We ran WC on VTlF6 (space group R-3m) and found that its orientationally averaged effective hole mass (harmonic average) is 1.554 m₀.